Calculated properties

monoclinic (P21/c) ZrO2 with Ge on 9.38% of the cation sites, stress-free, one quasi-random Zr29Ge3O64 cell by r2SCAN (remark: not checked against measurements) -> ⟨ε$_∞$⟩ 4.78
lanthanum–scandium co-doped tetragonal Hf$_{0.5}$Zr$_{0.5}$O$_2$ (P42/nmc), on 3.12% and 3.12% of cation sites respectively, with 1.56% of O sites vacant as compensation, 0 GPa, Hf$_{15}$Zr$_{15}$LaScO$_{63}$ quasirandom supercell, single configuration by LDA (remark: not checked against measurements; the tetragonal cell is distorted, and is tetragonal only on average) -> ⟨ε$_∞$⟩ 5.32
Zr-doped monoclinic HfO$_2$ (P21/c) with 75% of cation sites substituted, 0 GPa, Zr$_{24}$Hf$_8$O$_{64}$ quasirandom supercell, single configuration by LDA (remark: not checked against measurements) -> ⟨ε$_∞$⟩ 5.22
gadolinium–silicon co-doped tetragonal ZrO$_2$ (P42/nmc), on 6.25% and 3.12% of cation sites respectively, with 1.56% of O sites vacant as compensation, 0 GPa, Zr$_{29}$Gd$_2$SiO$_{63}$ quasirandom supercell, single configuration by PBEsol (remark: not checked against measurements) -> ⟨ε$_∞$⟩ 5.44
polar orthorhombic (Pca21) ZrO$_2$ with La on 3.12% of the cation sites and Cl on 1.56% of the anion sites, 0 GPa, Zr$_{31}$LaO$_{63}$Cl quasirandom supercell, single configuration by HSE06 (remark: not checked against measurements) -> ⟨ε$_∞$⟩ 4.69
Ga-doped, O-deficient tetragonal Hf$_{0.5}$Zr$_{0.5}$O$_2$ (P42/nmc) with Ga on 6.25% of cation sites and compensating vacancies on 1.56% of O sites, 0 GPa, Hf$_{15}$Zr$_{15}$Ga$_2$O$_{63}$ quasirandom supercell, single configuration by r2SCAN+rVV10 (remark: not checked against measurements) -> ⟨ε$_∞$⟩ 4.87
monoclinic (P21/c) Hf0.5Zr0.5O2 with N on 1.56% of the anion sites and F on 1.56% of the anion sites, 0 GPa, Hf$_{16}$Zr$_{16}$O$_{62}$NF quasirandom supercell, single configuration by HSE06 (remark: not checked against measurements) -> ⟨ε$_∞$⟩ 4.40
monoclinic (P21/c) HfO2 with N on 6.25% of the anion sites and compensating vacancies on 3.12% of the O sites, stress-free, Hf32O58N4 cell by r2SCAN+rVV10 (remark: not checked against measurements) -> ⟨ε$_∞$⟩ 4.70
polar o-HfO$_2$ with 6.25% of the cations replaced by Yb and 1.56% of the O sites left vacant as compensation, 0 GPa, Hf$_{30}$Yb$_2$O$_{63}$ quasirandom supercell, single configuration by PBEsol (remark: not checked against measurements) -> ⟨ε$_∞$⟩ 5.07
m-HfO$_2$ (space group P21/c) with substitutional La at 3.12% and Al at 3.12% of cation sites plus charge-compensating vacancies at 1.56% of O sites, 0 GPa, Hf$_{30}$LaAlO$_{63}$ quasirandom supercell, single configuration by PBEsol (remark: not checked against measurements) -> ⟨ε$_∞$⟩ 4.91
tetragonal (P42/nmc) ZrO2 with La on 12.5% of the cation sites and Nb on 12.5% of the cation sites, stress-free, one quasi-random Zr24La4Nb4O64 cell by r2SCAN (remark: not checked against measurements; the tetragonal cell is distorted, and is tetragonal only on average) -> ⟨ε$_∞$⟩ 5.09
charge-compensated V-doped monoclinic HfO$_2$ (P21/c) with V on 12.5% of the metal sites and metal vacancies on 3.12% of the metal sites, 0 GPa, Hf$_{27}$V$_4$O$_{64}$ quasirandom supercell, single configuration by LDA (remark: not checked against measurements) -> ⟨ε$_∞$⟩ 5.36